{"compound": "vitreous Ga2O3", "system": "reaction Ga-O + NH3 → Ga-NH2 + H-O of one molecule with one Ga-O bond, attack at Ga 4-fold coordinated by O, leaving O 2-fold coordinated by Ga with a 103° bond angle, one 1.79 Å bond chosen for low TS and product energies", "method": "transition-state theory on r2SCAN+rVV10", "remark": "not checked against measurements; a learned potential made the glass; other bonds change too; rough, as the saddle's unstable mode wasn't resolved; the attacked bond doesn't fully break; no tunnelling or back reaction", "base-10 logarithm of the ZPE-inclusive rate prefactor in s⁻¹ at 25 °C": 13.9, "base-10 logarithm of the ZPE-inclusive rate prefactor in s⁻¹ at 400 °C": 13.5, "base-10 logarithm of the ZPE-inclusive rate prefactor in s⁻¹ at 900 °C": 13.4}
{"compound": "vitreous HfSiO4", "system": "reaction Si-O + H2S → Si-SH + H-O of one molecule with one Si-O bond, one 1.61 Å target bond screened for a low TS and a low product, attacked Si coordinated by 4 O, leaving O coordinated by 1 Si and 1 Hf at 137° to the bond", "method": "transition-state theory on r2SCAN+rVV10", "remark": "not checked against measurements; a learned potential made the glass; other bonds change too; the highest of 2 saddles; includes the molecule's move from another atom, where it may react more easily; the attacked bond doesn't fully break; a higher saddle may lie on the way; no tunnelling or back reaction", "base-10 logarithm of the ZPE-inclusive rate prefactor in s⁻¹ at 25 °C": 13.6, "base-10 logarithm of the ZPE-inclusive rate prefactor in s⁻¹ at 400 °C": 12.9, "base-10 logarithm of the ZPE-inclusive rate prefactor in s⁻¹ at 900 °C": 12.7}
{"compound": "amorphous SiOₓ with x = 1.75 (modelled as Si40O70)", "system": "reaction Si-Si + HCl → Si-Cl + H-Si of one molecule with one Si-Si bond, at one 2.3 Å bond picked for a low product, with the attacked Si bonded to 3 O and 1 Si, and the leaving Si to 3 O and 1 Si at angles of 110°, 110° and 111° to the bond", "method": "transition-state theory on r2SCAN+rVV10", "remark": "not checked against measurements; the glass is a bond-switching model; other bonds change too; the highest of 2 saddles; no tunnelling or back reaction", "base-10 logarithm of the ZPE-inclusive rate prefactor in s⁻¹ at 900 °C": 11.7}
{"compound": "vitreous As2Se3", "system": "reaction As-As + H2 → As-H + H-As of one molecule with one As-As bond, scissile homonuclear As–As bond of 2.54 Å, picked for low TS energy, attacked As bound to 2 Se and 1 As, leaving As bound to 2 Se and 1 As at angles of 84° and 99° to the bond", "method": "transition-state theory on r2SCAN+rVV10", "remark": "not checked against measurements; a learned potential made the glass; other bonds change too; rough, as the saddle's unstable mode wasn't resolved; the gap nearly closes, so one determinant may be unreliable; no tunnelling or back reaction", "base-10 logarithm of the ZPE-inclusive rate prefactor in s⁻¹ at 25 °C": 11.9, "common logarithm of the rate constant in s⁻¹ at T = 400 °C, given a molecule neighboring the bond": -2.3, "log10 per-bond rate (s⁻¹, equilibrated with 1 bar of gas, 400 °C)": -7.0, "base-10 logarithm of the ZPE-inclusive rate prefactor in s⁻¹ at 400 °C": 11.9, "common logarithm of the rate constant in s⁻¹ at T = 900 °C, given a molecule neighboring the bond": 3.7, "log10 per-bond rate (s⁻¹, equilibrated with 1 bar of gas, 900 °C)": -0.8}
{"compound": "organosilicate glass (SiCOH) with CH3/Si = 1/3 (Si30C10O55H30 model)", "system": "reaction Si-O + CH3OH → Si-OCH3 + H-O of one molecule with one Si-O bond, for one representative 1.6 Å Si–O bond, attacked Si coordinated by 4 O, leaving O by 2 Si, Si–O–Si angle 147°", "method": "transition-state theory on r2SCAN+rVV10", "remark": "not checked against measurements; the glass is a bond-switching model; leaves out any barrier to the bond's final parting; no tunnelling or back reaction", "base-10 logarithm of the ZPE-inclusive rate prefactor in s⁻¹ at 25 °C": 13.7, "common logarithm of the rate constant in s⁻¹ at T = 400 °C, given a molecule neighboring the bond": -2.8, "log10 per-bond rate (s⁻¹, equilibrated with 1 bar of gas, 400 °C)": -8.6, "base-10 logarithm of the ZPE-inclusive rate prefactor in s⁻¹ at 400 °C": 12.7, "common logarithm of the rate constant in s⁻¹ at T = 900 °C, given a molecule neighboring the bond": 3.5, "log10 per-bond rate (s⁻¹, equilibrated with 1 bar of gas, 900 °C)": -3.1}
{"compound": "organosilica glass (SiCOH) with equimolar CH3 and Si (model composition Si22C22O33H66)", "system": "reaction Si-CH3 + CH3OH → Si-OCH3 + CH4 of one molecule with one Si-CH3 bond, at a typical Si–C linkage of 1.86 Å, target Si bonded to 2 O and 2 C, leaving C to 3 H and 1 Si, with Si–C–X angles of 110°, 111° and 112°", "method": "transition-state theory on r2SCAN+rVV10", "remark": "not checked against measurements; the glass is a bond-switching model; no tunnelling or back reaction", "base-10 logarithm of the ZPE-inclusive rate prefactor in s⁻¹ at 25 °C": 14.2, "common logarithm of the rate constant in s⁻¹ at T = 400 °C, given a molecule neighboring the bond": -3.6, "log10 per-bond rate (s⁻¹, equilibrated with 1 bar of gas, 400 °C)": -10.1, "base-10 logarithm of the ZPE-inclusive rate prefactor in s⁻¹ at 400 °C": 13.0, "common logarithm of the rate constant in s⁻¹ at T = 900 °C, given a molecule neighboring the bond": 3.2, "log10 per-bond rate (s⁻¹, equilibrated with 1 bar of gas, 900 °C)": -3.8}
{"compound": "vitreous GeSe", "system": "reaction Ge-Se + HCl → Ge-Cl + H-Se of one molecule with one Ge-Se bond, at a typical bond of length 2.4 Å, where the Ge under attack has 2 Se and 2 Ge neighbors and the departing Se has 2 Ge, at 96° to the bond", "method": "transition-state theory on r2SCAN+rVV10", "remark": "not checked against measurements; a learned potential made the glass; other bonds change too; the highest of 2 saddles; rough, as the saddle's unstable mode wasn't resolved; the attacked bond doesn't fully break; no tunnelling or back reaction", "base-10 logarithm of the ZPE-inclusive rate prefactor in s⁻¹ at 25 °C": 12.5, "common logarithm of the rate constant in s⁻¹ at T = 400 °C, given a molecule neighboring the bond": 4.1, "log10 per-bond rate (s⁻¹, equilibrated with 1 bar of gas, 400 °C)": -3.9, "base-10 logarithm of the ZPE-inclusive rate prefactor in s⁻¹ at 400 °C": 12.8, "common logarithm of the rate constant in s⁻¹ at T = 900 °C, given a molecule neighboring the bond": 7.9, "log10 per-bond rate (s⁻¹, equilibrated with 1 bar of gas, 900 °C)": 0.2}
{"compound": "a-SiOC (9 at.% C, H-free, Si42C10O64 supercell)", "system": "reaction Si-O + CH3OH → Si-OCH3 + H-O of one molecule with one Si-O bond, for one representative 1.63 Å Si–O bond, attacked Si coordinated by 4 O, leaving O by 2 Si, Si–O–Si angle 134°", "method": "transition-state theory on r2SCAN+rVV10", "remark": "not checked against measurements; the glass is a bond-switching model; no tunnelling or back reaction", "base-10 logarithm of the ZPE-inclusive rate prefactor in s⁻¹ at 25 °C": 12.9, "common logarithm of the rate constant in s⁻¹ at T = 400 °C, given a molecule neighboring the bond": -3.0, "log10 per-bond rate (s⁻¹, equilibrated with 1 bar of gas, 400 °C)": -6.5, "base-10 logarithm of the ZPE-inclusive rate prefactor in s⁻¹ at 400 °C": 12.1, "common logarithm of the rate constant in s⁻¹ at T = 900 °C, given a molecule neighboring the bond": 3.2, "log10 per-bond rate (s⁻¹, equilibrated with 1 bar of gas, 900 °C)": -2.0}
{"compound": "hydrogenated amorphous silicon carbide (a-SiC:H, 42 at.% H, Si40C44H60 cell)", "system": "reaction Si-CH3 + H2S → Si-SH + CH4 of one molecule with one Si-CH3 bond, for cleavage of one typical Si–C bond of length 1.88 Å, Si center bound to 4 C, departing C bound to 3 H and 1 Si, angles at C of 106°, 108° and 120° to the bond", "method": "transition-state theory on r2SCAN+rVV10", "remark": "not checked against measurements; the glass is a bond-switching model; no tunnelling or back reaction", "base-10 logarithm of the ZPE-inclusive rate prefactor in s⁻¹ at 900 °C": 13.4}
{"compound": "amorphous Al2SiO5", "system": "reaction Si-O + H2 → Si-H + H-O of one molecule with one Si-O bond, at one 1.64 Å bond picked as typical, with the attacked Si bonded to 4 O, and the leaving O to 1 Si and 2 Al at angles of 128° and 132° to the bond", "method": "transition-state theory on r2SCAN+rVV10", "remark": "not checked against measurements; a learned potential made the glass; other bonds change too; no tunnelling or back reaction", "base-10 logarithm of the ZPE-inclusive rate prefactor in s⁻¹ at 25 °C": 11.8, "base-10 logarithm of the ZPE-inclusive rate prefactor in s⁻¹ at 400 °C": 11.9, "base-10 logarithm of the ZPE-inclusive rate prefactor in s⁻¹ at 900 °C": 11.8}
{"compound": "amorphous SnO2", "system": "reaction Sn-O + NH3 → Sn-NH2 + H-O of one molecule with one Sn-O bond, at one 2.04 Å bond picked for a low product, with the attacked Sn bonded to 6 O, and the leaving O to 2 Sn at an angle of 141° to the bond", "method": "transition-state theory on r2SCAN+rVV10", "remark": "not checked against measurements; a learned potential made the glass; other bonds change too; rough, as the saddle's unstable mode wasn't resolved; no tunnelling or back reaction", "base-10 logarithm of the ZPE-inclusive rate prefactor in s⁻¹ at 25 °C": 13.3, "base-10 logarithm of the ZPE-inclusive rate prefactor in s⁻¹ at 400 °C": 13.1, "base-10 logarithm of the ZPE-inclusive rate prefactor in s⁻¹ at 900 °C": 13.1}
{"compound": "SiOCN (amorphous, 11 at% H, model formula Si40O40N18C10H14)", "system": "reaction Si-O + H2S → Si-SH + H-O of one molecule with one Si-O bond, for cleavage of one 1.63 Å bond selected for a low transition-state energy, where the attacked Si has 4 O neighbors and the departing O has 2 Si neighbors, with an Si–O–Si angle of 144°", "method": "transition-state theory on r2SCAN+rVV10", "remark": "not checked against measurements; the glass is a bond-switching model; no tunnelling or back reaction", "base-10 logarithm of the ZPE-inclusive rate prefactor in s⁻¹ at 900 °C": 11.5}
{"compound": "silicon-rich hydrogenated amorphous silicon nitride (SiN:H) with 13% H (modelled as Si52N56H16)", "system": "reaction Si-H + H2 → Si-H + H2 of one molecule with one Si-H bond, at one 1.48 Å bond picked as typical, with the attacked Si bonded to 1 H and 3 N, and the leaving H to 1 Si", "method": "transition-state theory on r2SCAN+rVV10", "remark": "not checked against measurements; the glass is a bond-switching model; other bonds change too; no tunnelling or back reaction", "base-10 logarithm of the ZPE-inclusive rate prefactor in s⁻¹ at 25 °C": 11.8, "common logarithm of the rate constant in s⁻¹ at T = 400 °C, given a molecule neighboring the bond": -7.3, "log10 per-bond rate (s⁻¹, equilibrated with 1 bar of gas, 400 °C)": -12.0, "base-10 logarithm of the ZPE-inclusive rate prefactor in s⁻¹ at 400 °C": 11.6, "common logarithm of the rate constant in s⁻¹ at T = 900 °C, given a molecule neighboring the bond": 0.6, "log10 per-bond rate (s⁻¹, equilibrated with 1 bar of gas, 900 °C)": -4.1}
{"compound": "amorphous H12Si108 (a-Si:H, 10 at.% H)", "system": "reaction Si-H + NH3 → Si-NH2 + H2 of one molecule with one Si-H bond, a single Si–H bond, 1.51 Å, chosen for a low product, whose attacked Si has 1 H and 3 Si nearest neighbours and whose leaving H has 1 Si", "method": "transition-state theory on r2SCAN+rVV10", "remark": "not checked against measurements; a learned potential made the glass; the highest of 2 saddles; no tunnelling or back reaction", "base-10 logarithm of the ZPE-inclusive rate prefactor in s⁻¹ at 25 °C": 14.0, "common logarithm of the rate constant in s⁻¹ at T = 400 °C, given a molecule neighboring the bond": 6.6, "base-10 logarithm of the ZPE-inclusive rate prefactor in s⁻¹ at 400 °C": 12.5, "common logarithm of the rate constant in s⁻¹ at T = 900 °C, given a molecule neighboring the bond": 8.7, "base-10 logarithm of the ZPE-inclusive rate prefactor in s⁻¹ at 900 °C": 12.0}
{"compound": "vitreous La2Si2O7", "system": "reaction La-O + H2 → La-H + H-O of one molecule with one La-O bond, at one representative 2.43 Å La–O bond, attacked La coordinated by 8 O, leaving O by 1 Si and 2 La at 108° and 157° to that bond", "method": "transition-state theory on r2SCAN+rVV10", "remark": "not checked against measurements; a learned potential made the glass; other bonds change too; includes the molecule's move from another atom, where it may react more easily; rough, as the saddle's unstable mode wasn't resolved; the attacked bond doesn't fully break; no tunnelling or back reaction", "base-10 logarithm of the ZPE-inclusive rate prefactor in s⁻¹ at 25 °C": 12.3, "base-10 logarithm of the ZPE-inclusive rate prefactor in s⁻¹ at 400 °C": 12.1, "base-10 logarithm of the ZPE-inclusive rate prefactor in s⁻¹ at 900 °C": 11.9}
{"compound": "vitreous Si4O5N2", "system": "reaction Si-O + HBr → Si-Br + H-O of one molecule with one Si-O bond, at a typical Si–O–Si linkage of 117°, breaking bond 1.64 Å, target Si bonded to 3 O and 1 N, leaving O to 2 Si", "method": "transition-state theory on r2SCAN+rVV10", "remark": "not checked against measurements; a learned potential made the glass; rough, as the saddle's unstable mode wasn't resolved; no tunnelling or back reaction", "base-10 logarithm of the ZPE-inclusive rate prefactor in s⁻¹ at 25 °C": 12.0, "common logarithm of the rate constant in s⁻¹ at T = 400 °C, given a molecule neighboring the bond": 4.2, "log10 per-bond rate (s⁻¹, equilibrated with 1 bar of gas, 400 °C)": -13.9, "base-10 logarithm of the ZPE-inclusive rate prefactor in s⁻¹ at 400 °C": 11.9, "common logarithm of the rate constant in s⁻¹ at T = 900 °C, given a molecule neighboring the bond": 7.5, "log10 per-bond rate (s⁻¹, equilibrated with 1 bar of gas, 900 °C)": -6.0}